Calculated properties

As3Be4Na (P4/mmm), neutral point defect V(Be), 64-atom host supercell by HSE → calculated widest gap near the Fermi level 0.671 eV, calculated gap between filled and empty levels 0.000 eV
vanadium(III) oxyfluoride (P41212), (001) slab, film thickness 7.6 Å by r2SCAN+D3(BJ)-ATM → largest spin moment on one atom 1.741 μB
Ba4SeTe3 (Pmmm), neutral Ba vacancy (site 1 of 3), 32-atom cell by r²SCAN (remark: doubtful: the moment doesn't fit the electron count, so bands are partly filled on this k-mesh) → net spin moment of the cell 1 μB, largest spin moment on one atom 0.281 μB
H6LaNaOs (F-43m), point defect Ca(Na), 1 in every 8 substituted by r²SCAN → substitution energy -0.1 eV
IrRu4 (P-6m2), point defect Co(Ru) (site 4 of 5), 4.17% Co doping by r²SCAN → lattice constant a 2.706 Å, lattice constant c 21.44 Å, mean distance from the doped site to its 12 nearest neighbours 2.651 Å, change in volume per atom -0.786 %
Mo2P (I4/mcm) by r²SCAN → density of states within about 0.4 eV of the Fermi level 0.693 states/eV per atom
B4Ir4RhY2 (Fmmm), point defect Ni(Ir) (site 1 of 2), 1 in every 12 substituted by GGA-PBEsol → density of states within about 0.4 eV of the Fermi level 0.339 states/eV per atom
BaGa3Pt (I4mm) by r2SCAN-L → density of states within about 0.2 eV of the Fermi level 0.480 states/eV per atom
ScTaO4 (Pmn21), (100) surface, 7.8 Å film by GGA-PBEsol → ionization potential 7.4 eV
Ca2N2S (C2/c), (010) slab, film thickness 7.7 Å by r²SCAN → density of states within about 0.2 eV of the Fermi level 0.491 states/eV per atom
CdCu2SeSnTe3 (Cm), point defect Co(Cu), 1 in every 8 substituted by r²SCAN → lattice constant a 8.685 Å, lattice constant b 8.735 Å, lattice constant c 7.438 Å, mean distance from the doped site to its 4 nearest neighbours 2.548 Å, change in volume per atom 0.073 %
galena (lead sulphide) (Fm-3m), point defect Sb(S), 12.5% Sb doping by B3PW91 (remark: doubtful) → net spin moment of the cell 0.000 μB, largest spin moment on one atom 0.000 μB
Co4Pd (P-3m1), (10-10) surface, 8.8 Å film by r²SCAN → density of states within about 0.2 eV of the Fermi level 0.763 states/eV per atom, spin polarisation near the Fermi level -64.72 %, largest spin moment on one atom 2.112 μB
HgLaPd3Rh (R3m) by MACE-MPA-0 (machine-learned potential) → energy of formation -0.5 eV per atom
B2Ba2CoO6 (C2/m), (100) slab, film thickness 8.3 Å by HSE (remark: not the ground state) → electron affinity 0.7 eV
AgHfTa (P4/nmm), (101) slab, film thickness 12.8 Å by LDA (remark: doubtful: it includes the strain energy of another functional's geometry) → surface energy 2.3 J/m²